Simulation summary

HSE12 gives Al3GaO4 (C2) a calculated band gap of 3.56 eV. MACE-MPA-0 (machine-learned potential) predicts that Sr₂Pb₂SiGe (Imma, orthorhombic) (remark: without LO-TO splitting) has a highest-frequency Γ mode without LO–TO splitting of 170 1/cm. DFT (PBEsol) gives Sc2MnFeIr2Al2 (P-4m2) a calculated band gap of 0.00 eV. DFT (PBEsol) predicts that intermetallic SrFeAl₂ (Cmcm, orthorhombic) (remark: not the ground state) has a longitudinal sound velocity v_l (polycrystalline) of 4.808 km s⁻¹, a transverse sound velocity v_t of the polycrystalline aggregate of 2.775 km s⁻¹ and a Debye characteristic temperature from elastic data of 335.3 K.